cyclo[C(CH3)(SiH3)CHCHCHCH] on Si-terminated ZrSi2(021) (c < a < b) / rev-vdW-DF2 / ΔE_ZPE,ads: -0.05 eV / net Bader charge of the adsorbate: -1.54 e / Δφ on adsorption at 0.92 nm² per adsorbate: -0.66 eV / highest adsorbate normal-mode frequency (harmonic approximation): 3102 cm-1
HN(CH3)2 on (010)-oriented ScSi with a mixed Sc/Si terminating layer (crystal axes chosen so that c < a < b) / rev-vdW-DF2 / ΔE_ZPE,ads: 0.05 eV / net Bader charge of the adsorbate: -0.09 e / Δφ on adsorption at 1.16 nm² per adsorbate: -0.45 eV / highest adsorbate normal-mode frequency (harmonic approximation): 3273 cm-1
NO adsorbed on Rh(100) / rev-vdW-DF2 / ΔE_ZPE,ads: 0.07 eV / net Bader charge of the adsorbate: -0.37 e / Δφ on adsorption at 1.16 nm² per adsorbate: 0.12 eV / highest adsorbate normal-mode frequency (harmonic approximation): 1586 cm-1
HCl/D0_23-ZrAl3(110) (Al-terminated) / rev-vdW-DF2 / ΔE_ZPE,ads: 0.01 eV / net Bader charge of the adsorbate: -0.11 e / Δφ on adsorption at 1.47 nm² per adsorbate: 0.26 eV / highest adsorbate normal-mode frequency (harmonic approximation): 2448 cm-1
Hf(N(CH3)2)3Cp adsorbed on the Hf/N-terminated HfN(100) surface / rev-vdW-DF2 (remark: some starts fell apart, so it may be short-lived) / ΔE_ZPE,ads: 0.09 eV / net Bader charge of the adsorbate: -0.76 e / Δφ on adsorption at 1.54 nm² per adsorbate: -0.20 eV / highest adsorbate normal-mode frequency (harmonic approximation): 3194 cm-1
CH3NC(CH3)NCH2 on η2-CuAl(001) with mixed Al/Cu termination (cell axes ordered b < c < a) / rev-vdW-DF2 / ΔE_ZPE,ads: 0.07 eV / net Bader charge of the adsorbate: -1.60 e / Δφ on adsorption at 1.23 nm² per adsorbate: -0.62 eV / highest adsorbate normal-mode frequency (harmonic approximation): 3062 cm-1
CHCF adsorbed on Ir(100) / rev-vdW-DF2 / ΔE_ZPE,ads: 0.06 eV / net Bader charge of the adsorbate: -0.41 e / Δφ on adsorption at 1.19 nm² per adsorbate: -0.06 eV / highest adsorbate normal-mode frequency (harmonic approximation): 3004 cm-1
Cu(acac)2 adsorbed on Al-terminated θ-CuAl2(001), acac: acetylacetonate / rev-vdW-DF2 (remark: the surface itself rearranges) / ΔE_ZPE,ads: -0.06 eV / Δφ on adsorption at 1.83 nm² per adsorbate: -0.66 eV
HfI4 adsorbate on the Si termination of HfSi(210) (axis convention b < c < a) / rev-vdW-DF2 / ΔE_ZPE,ads: 0.01 eV / net Bader charge of the adsorbate: -0.67 e / Δφ on adsorption at 1.07 nm² per adsorbate: 0.04 eV / highest adsorbate normal-mode frequency (harmonic approximation): 153 cm-1